Within DFT (LDA), a neutral vacant germanium site (7-fold site) in Ru3Ge7 (Im-3m, No. 229) (40-site supercell) is found to have a mean density of states in a window of roughly ±0.4 eV centred on EF of 0.407 states/eV per atom.
Phosphorus incorporated on the titanium sublattice in CaTi2O4 (Cmcm, No. 63) (x_P = 25%) was studied in DFT-HSE06, where its mean density of states in a window of roughly ±0.4 eV centred on EF equals 0.089 states/eV per atom.